Computed values

1. monoclinic SrIn2I8 (space group C2/m, monoclinic), (1 0 0)-oriented surface: r2SCAN+rVV10 surface energy 0.13 J m-2
2. C13H7NF4 (space group P-1), (100) surface: r2SCAN+rVV10 surface energy 0.13 J m-2